DFT results

intermetallic ZrTi3V8 in Cm, No. 8 / r2SCAN meta-GGA / mean Bader basin volume (Zr): 16.0 Å³ / mean Bader basin volume (Ti): 12.3 Å³ / mean Bader basin volume (V): 16.7 Å³
Rb2HgI2Cl2 in P21/m / r2SCAN+rVV10 / field gradient Vzz (Cl): 8.18 ×10²¹ V/m² / field gradient's asymmetry (Cl): 0.11 / quadrupole coupling size (Cl): 16.2 MHz / highest NQR line (Cl): 8.10 MHz